{"formula": "orthorhombic CsKNiCl5", "sg": "Imm2", "xc": "HSE06 hybrid DFT", "remark": "doubtful: the cell and its end members may not have kept one structure", "mixing energy relative to K2NiCl5 and Cs2NiCl5 in the I4mm structure [meV/atom]": 9.068}